Simulation summary

With HSE06-D3(BJ)//r2SCAN+rVV10 with a ωB97M-V cluster correction, we obtain for the reaction O-WCl5* + H2O → O-WCl4(OH)* + HCl (co-reactant's ligand exchange; following O-H* + WCl6 → O-WCl5* + HCl; the grafted W is bonded to one O of the surface) on low-cristobalite SiO2(101) carrying 4.9 single (Q³) SiOH groups per 100 Å² (A_cell = 1.63 nm²) (remark: r2SCAN+rVV10 missed its lab check on barriers) a forward barrier from the adsorbed state of 1.27 eV, a relative energy of the TS (separated reactants = 0) of 0.50 eV and a reverse energy barrier from the product state before desorption of 1.00 eV.